## NH2/NH-terminated β-Si3N4(0001) (6.0 NH2/nm², 6.0 NH/nm²), etch step (*N)2(*NH)Si(OH) + H2O(g) → (*N)2Si(OH)2···*NH2 (H2O adding across the Si-N back bond (to *NH), with a neighbouring group of the surface as the proton's relay), 1.50 nm² surface cell
RPBE//r²SCAN+rVV10 results
remark: r2SCAN+rVV10 missed its lab check on barriers
reaction barrier measured from the adsorbed initial state: 2.45 eV
relative TS energy (separated reactants = 0): 2.20 eV
reverse activation energy: 0.47 eV

## surface reaction IrH(PF3)4_ads → IrH(PF3)3_ads + PF3_ads at the Al/Ir-terminated (110) surface of IrAl
rev-vdW-DF2 results
remark: this method missed its lab check; a lower path, on which other bonds change too, may exist
forward activation barrier from the adsorbed reactant: 0.86 eV
TS energy vs. gas-phase reactant: 0.29 eV

## elementary step AlHI2* + * → AlHI* + I* on Al3Ta(110) with Al termination
harmonic transition-state theory on rev-vdW-DF2 results
remark: this method missed its lab check on barriers
decadic logarithm of the forward rate coefficient in s⁻¹ at 200 °C: 7.3
decadic logarithm of the forward rate coefficient in s⁻¹ at 300 °C: 8.2
decadic logarithm of the forward rate coefficient in s⁻¹ at 400 °C: 8.9
log10 of the reverse rate constant in s⁻¹ at 300 °C, per site at unit coverages: 12.3
base-10 logarithm of the reactive sticking coefficient at 300 °C: 0.0

## aqueous [Ru(NH2OH)(H2O)5]³⁺, octahedral, doublet, ligand bound by 1 amine N, protonated at O on N; ligand, in any protonation state: hydroxylamine
B3LYP-D4/C-PCM with no outer waters results
highest harmonic vibrational frequency: 3786 cm-1

## amorphous InGaZnO4 of low density (4.75 g/cm³), Ga atom (bonded to 4 O at 1.83 to 1.89 Å), defect-free, quenched sample 8
DFT (r2SCAN) results
remark: such values missed their lab check; a learned potential made the glass
⁷¹Ga quadrupole coupling C_Q (eQV_zz/h): -17.8 MHz
EFG tensor asymmetry: 0.45

## loss of one H atom from adsorbed CH3CNCH2 to the Ni/Si-terminated NiSi(111) surface, leaving CH2CNCH2* and H*
RPBE//rev-vdW-DF2 results
forward activation barrier from the adsorbed reactant: 1.20 eV

## W(CO)6 adsorbed on OH-terminated amorphous Al2O3 (7.2 OH nm⁻²), molecular adsorbate, areal density 0.90 nm⁻²
r²SCAN+rVV10 results
remark: not checked against measurements; one small patch, and a learned potential made the glass; the surface is metastable, as it has a lower form; a bond of the surface opens
adsorption energy (negative if bound): -0.82 eV

## fragmentation of gas-phase SiCl3(NH2)⁺ to NH2⁺ and neutral SiCl3
ωB97M-V//ωB97X-D3(BJ) results
remark: not checked against measurements
energy change on dissociation at 0 K: 5.81 eV

## adsorbed SnCl4 on the clean (001) surface of C54-TiSi2, molecular adsorbate, areal density 0.64 nm⁻²
r²SCAN+rVV10 results
remark: partly dissociated, with a bond stretched by over 18%; the thin slab distorts; the surface is metastable, as it has a lower form; at best metastable, as a reacted form is lower in r2SCAN+rVV10
net Bader charge of the adsorbate: -1.36 e
Φ(with adsorbate) − Φ(without adsorbate): 1.05 eV

## amorphous indium-gallium oxide (2:1 In:Ga), In atom (bonded to 6 O; to 5 O without the defect; 3.30 Å from the defect) at interstitial H (charge -1; as H on metal; nearest metals In at 1.9 Å, In at 1.9 Å, In at 2.8 Å, In at 3.0 Å and In at 3.3 Å)
DFT (r2SCAN) results
remark: such values missed their lab check, which had only other elements; a learned potential made the glass; usually not the lowest form at this charge; includes a lasting rearrangement of the glass
¹¹⁵In quadrupole coupling C_Q (eQV_zz/h): -176 MHz
EFG tensor asymmetry: 0.68

## Si(100)-(2×1):OH,H (one pair per dimer, OH confined to one side of the dimer row), inhibitor layer of (dimethylamino)trimethylsilane (bound by SiMe3(NMe2) + H* → SiC3H9* + C2H7N), 1.18 nm² supercell
rev-vdW-DF2//r²SCAN+rVV10 results
remark: r2SCAN+rVV10 missed its lab check on layers' densities and losses
saturation coverage θ_sat (filled until no sites remain or further molecules gain over 0.5 eV less than the first): 3.4 molecules per nm²

## polar orthorhombic (Pca21) Hf0.5Zr0.5O2 with Lu on 6.25% of the cation sites and compensating vacancies on 1.56% of the O sites, stress-free, one quasi-random Hf15Zr15Lu2O63 cell
r²SCAN+rVV10 results
mean static dielectric constant at fixed strain: 22.6
static k value along the long a-axis at fixed strain: 19.7
constant-strain static dielectric constant, b-axis component: 23.9
ε33^S (static, polar axis c): 24.1